DFT results

formula  space group  theory  real part of the dielectric function at 633 nm  imaginary part of the relative permittivity at 633 nm
TiFeCoSn  F-43m  r²SCAN  12  18